Simulation summary

At the B3LYP-D4/C-PCM with 12 explicit outer waters level, [Au(NO3)2(H2O)2]+ in water (square planar, singlet, ligand bound by 2 O; ligand, in any protonation state: nitrate) shows a dav(Au–O_ligand) of 2.016 Å, an average Au–OH₂ bond length of 1.997 Å, a H-bond count with outer waters (solute as donor) of 4 and a count of accepted hydrogen bonds from outer-sphere water of 2.